Calculated properties

α-AlF3(01-12) at its sixfold site, reaction Al* + F* + HNMe2(g) → Al(NMe2)* + HF(g) at a top Al atom (originally bonded to 6 F), 1.92 nm² cell by ωB97M-V//r²SCAN+rVV10 (remark: not checked against measurements) → reaction energy of ligand uptake 1.13 eV